Calculated properties

Fr2AgBi (Cmcm, #63) by r2SCAN+rVV10 => magnitude of C_Q(Bi) 233 MHz, highest NQR transition frequency for Bi 36.9 MHz
KHgFe2I8 (P-1, #2) by r2SCAN+U+rVV10 => 5d-projected local density of states at the Fermi level per eV per mercury atom 0.045, 3d-projected local density of states at the Fermi level per eV per iron atom 0.85, 5p-projected local density of states at the Fermi level per eV per iodine atom 0.28
Tl2GaTiBr6 (P-1, #2) by r2SCAN+U+rVV10 shifted to the HSE06 gap => calculated absorption threshold measured from the band-gap energy 0.08 eV, direct optical absorption onset E_onset at 10 μm⁻¹ 2.78 eV, optical absorption coefficient for vertical transitions at a wavelength of 589 nm 0.00 per μm, ideal PCE at 0.5 μm absorber thickness (direct transitions only) 12.0 %
SrPtSi2 (Cmcm, #63) by r2SCAN meta-GGA => stiffness matrix element C11 149 GPa, stiffness matrix element C12 57.5 GPa, stiffness matrix element C13 61.0 GPa, stiffness matrix element C22 174 GPa, stiffness matrix element C23 92.0 GPa, stiffness matrix element C33 152 GPa
La4MgIr (F-43m, #216) by r2SCAN meta-GGA => density of states at the Fermi level with spin-orbit coupling 0.81 per eV per atom, cohesive energy E_c including the spin-orbit interaction 4.34 eV/atom
K2CuP4O12 (Cc, #9) by r2SCAN meta-GGA => valence-band separation E_v1 − E_v2 within the VBM spin channel 0.00 eV, ΔE to VB top of opposite spin 0.46 eV
Rb5PuO4 (P-1, #2) by r2SCAN+rVV10 => Pu-projected spin moment magnitude from a calculation with spin-orbit coupling 3.29 μ_B
Zr2Mn2Sn (Cmmm) by r2SCAN meta-GGA => maximum integrated spin magnetization within an atomic sphere 3.46 μ_B
Ca2CoNi2As3 (Immm, #71) by r2SCAN meta-GGA => n(Co 3d) per atom summed over filled states 8.0, occupied Co 3d band center relative to the Fermi level -1.85 eV, n(Ni 3d) per atom summed over filled states 9.0, occupied Ni 3d band center relative to the Fermi level -1.79 eV, n(As 4s) per atom summed over filled states 1.7, occupied As 4s band center relative to the Fermi level -11.75 eV
Ta2NbPt (P42/mmc) by r2SCAN meta-GGA => bare plasma frequency ω_pl 3.08 eV, rms electron group velocity at E_F 2.33 ×10⁵ m/s, ρλ 13.7 ×10⁻¹⁶ Ω m², ω_p,min 2.96 eV, ω_p,max 3.32 eV, resistivity scaling figure of merit ρλ for the best axis 12.6 ×10⁻¹⁶ Ω m²
Ga11O15N (P1, #1) by r2SCAN meta-GGA => average electron effective mass 0.26 mₑ
CaCu8Sn3 (P3m1, #156) by r2SCAN meta-GGA => mean Bader atomic volume of calcium 12.2 Å^3, mean Bader atomic volume of copper 13.8 Å^3, mean Bader atomic volume of tin 21.0 Å^3
Sr2Pd6GaP (R-3m) by r2SCAN meta-GGA => interband contribution to ε_2 at 3 eV 11, interband contribution to ε_2 at 5 eV 4.6
Ti4InGeC2 (P-6m2, #187) by r2SCAN meta-GGA => K_0 150 GPa
Y2Ni3Ru (R-3m, #166) by r2SCAN meta-GGA => cell volume per atom 15.7 Å³/atom
C14H18CuN4O14 (P-1, #2) by r2SCAN+rVV10 => B/G ratio 2.79, longitudinal speed of sound 3.60 km/s, transverse sound velocity 1.77 km/s, average acoustic velocity 1.99 km/s, θ_Debye 283 K, lower limit of lattice thermal conductivity 0.91 W m⁻¹ K⁻¹